Computed values

compound & case & functional & remark & Gibbs free energy change of the reaction at 298 K and 1 bar [kJ/mol] & Gibbs free energy change of the reaction at 500 K and 1 bar [kJ/mol] & Gibbs free energy change of the reaction at 700 K and 1 bar [kJ/mol] \\
\hline
the gas-phase reaction In(Me-amd) + H2O → In(OH) + HMe-amd & Me-amd: N,N'-dimethylacetamidinato & ωB97M-V//PBE0-D3(BJ) & not checked against measurements & 8 & 3 & -2 \\